DFT results

formula & space group & theory & configurational energy (P3 ordering taken as zero) [meV per atom] \\
\hline
ordered Ge0.25Si0.75O2 & P312 & r²SCAN & -0.696 \\